Simulation summary

HSE06 hybrid DFT gives BaMgO₂ (space group P3₁21, no. 152) a calculated minimum direct band gap of 4.937 eV.
HSE06 hybrid DFT gives AuRhO₂ (space group R3̄m, no. 166) a calculated minimum direct band gap of 2.750 eV.
mTASK gives ZrSnO₄ (space group Cmmm, no. 65) a calculated minimum direct band gap of 3.806 eV.
DFT-LDA predicts that Li2Ba2ZrS5 (space group C2/m) (-1% biaxial strain in the (001) plane) has a calculated minimum direct band gap of 1.175 eV.
rSCAN gives wurtzite CdSe (space group P6₃mc, no. 186) a calculated minimum direct band gap of 1.044 eV. When it is measured, the band gap is 1.75 eV (hexagonal).
r²SCAN0 gives chalcopyrite CuGaS2 (space group I-42d) (+1.5% biaxial strain in the (001) plane, other dimensions held) a calculated minimum direct band gap of 2.972 eV. When unstrained CuGaS2 (chalcopyrite, I-42d) is measured, the band gap is 2.49 eV (direct).
MGGAC gives LiScAuIn (space group F-43m) a calculated minimum direct band gap of 0.982 eV.
r²SCANh predicts that Al₃NPAs (space group Imm2, no. 44) has a calculated minimum direct band gap of 1.366 eV.
DFT (PBEsol) gives ordered In₀.₂Ga₀.₄Al₀.₄As (space group I4̄m2, no. 119) (-1.5% uniaxial strain along [110]) a calculated minimum direct band gap of 0.568 eV.
HSE06 hybrid DFT gives pyrite-type RuS₂ (space group Pa3̄, no. 205) (at 3 GPa) a calculated minimum direct band gap of 2.186 eV. Measurements on RuS2 (Pa-3) at ambient pressure find a smallest direct gap of 1.85 eV.
DFT (PBEsol) gives LaGaSe₂ (space group P2₁, no. 4) (+2% biaxial strain in the (001) plane) a calculated minimum direct band gap of 0.734 eV.
HSE06 hybrid DFT predicts that AgAlSiS4 (space group I-4) (+0.5% biaxial strain in the (001) plane) has a calculated minimum direct band gap of 4.275 eV.